Calculated properties

La2InSi2 (Immm, No. 71) was studied in PET-OMAD-S (machine-learned potential), where its shear modulus (Hill average) equals 34.64 GPa, its Young's modulus (Hill average) equals 89.04 GPa, its Poisson's ratio (Hill average) equals 0.285, its longitudinal speed of sound in a polycrystal equals 4.312 km/s, its transverse speed of sound in a polycrystal equals 2.364 km/s and its elastic Debye temperature equals 271.9 K. LiNaSO4 (I-4) was studied in MACE-MPA-0 (machine-learned potential), where its shear modulus (Hill average) equals 13.59 GPa, its Young's modulus (Hill average) equals 36.33 GPa, its elastic constant C11 equals 58.13 GPa, its elastic constant C12 equals 27.42 GPa, its elastic constant C13 equals 29.28 GPa and its elastic constant C33 equals 47.29 GPa. Within SevenNet-l3i5 (machine-learned potential), MgCuP (P63mc) is found to have a shear modulus (Hill average) of 31.37 GPa, a Young's modulus (Hill average) of 84.27 GPa, an elastic constant C11 of 167.6 GPa, an elastic constant C12 of 106.3 GPa, an elastic constant C13 of 64.50 GPa and an elastic constant C33 of 84.34 GPa. Within PET-OMat-S (machine-learned potential), V2Ag2C (R-3m) is found to have a shear modulus (Hill average) of 51.81 GPa, a Young's modulus (Hill average) of 135.7 GPa, an elastic constant C11 of 212.8 GPa, an elastic constant C12 of 65.18 GPa, an elastic constant C13 of 83.01 GPa and an elastic constant C33 of 181.0 GPa. Within DFT-PBEsol, Sr2AuAs (R-3m, No. 166) is found to have a shear modulus (Hill average) of 15.30 GPa, a Young's modulus (Hill average) of 39.17 GPa, an elastic constant C11 of 70.01 GPa, an elastic constant C12 of 21.79 GPa, an elastic constant C13 of 29.73 GPa and an elastic constant C33 of 24.98 GPa. Within PET-OMat-S (machine-learned potential), Hg2SSe (I-42d) is found to have a shear modulus (Hill average) of 15.57 GPa, a Young's modulus (Hill average) of 41.82 GPa, an elastic constant C11 of 55.36 GPa, an elastic constant C12 of 38.73 GPa, an elastic constant C13 of 38.75 GPa and an elastic constant C33 of 55.74 GPa. CuInS2 (Pmn21, No. 31) was studied in DFT-PBEsol, where its shear modulus (Hill average) equals 24.02 GPa, its Young's modulus (Hill average) equals 64.82 GPa, its Poisson's ratio (Hill average) equals 0.349, its longitudinal speed of sound in a polycrystal equals 4.635 km/s, its transverse speed of sound in a polycrystal equals 2.230 km/s and its elastic Debye temperature equals 271.2 K. In experiments on CuInS2 (I-42d), the Debye temperature is 264 K (bulk). AuGeTe4 (C2/m, No. 12) was studied in MACE-MPA-0 (machine-learned potential), where its shear modulus (Hill average) equals 14.21 GPa, its Young's modulus (Hill average) equals 36.31 GPa, its Poisson's ratio (Hill average) equals 0.278, its longitudinal speed of sound in a polycrystal equals 2.456 km/s, its transverse speed of sound in a polycrystal equals 1.363 km/s and its elastic Debye temperature equals 148.5 K.